| Crystal | Space group | System | Method | Remark | ¹³⁹La A-tensor principal component (smallest in magnitude) [MHz] | Middle eigenvalue of the ¹³⁹La hyperfine interaction tensor (ordered by absolute value) [MHz] | Largest-magnitude principal value of the ¹³⁹La hyperfine tensor [MHz] |
|---|---|---|---|---|---|---|---|
| hexagonal lanthanum oxide | #164 | Y–vacancy complex (Y_La–v_O), charge -1, spin 1/2, on the O site with 6 La at a mean 2.73 Å, about C1 symmetry, nucleus: La with 7 O at 2.35 to 2.83 Å, 3.84 Å from the atom with the most spin | DFT-HSE06 | this charge is never the stable one; the defect's images may have set the spin's place; the isotropic part lacks core polarization | -2.94 | -13.2 | -15.3 |